| Crystal | Symmetry | Case | Method | Result |
|---|---|---|---|---|
| Pr3Ni6Si2 | Im-3m | (110) surface | r2SCAN | adsorption energy of whole NH3 in r2SCAN -0.84 eV |
| Ta3MnFe8 | P3m1 | neutral Fe vacancy | r2SCAN | change of the net moment by a vacancy -2.71 μB |
| Ba2Sb2O7 | Imma | - | HSE06 | calculated band gap 2.86 eV |
| Cs₁₂Pb₁₁GeBr₂₄Cl₁₂ | #1 | - | r2SCAN | volume 37.4 Å³ per atom |
| Tb₂GaTe | #63 | - | r2SCAN | density 8.03 g/cm³; energy above competing phases 7 meV/atom; states at Fermi level 0.63 per eV per atom |
| Hf₄MnN₂ | #63 | - | r2SCAN | energy of formation -1.14 eV per atom |
| CoNb8Mo3O32 | P1 | - | HSE06 | calculated band gap 1.97 eV |
| NbSi₇O₁₆ | #1 | - | r2SCAN | volume 15.9 Å³ per atom |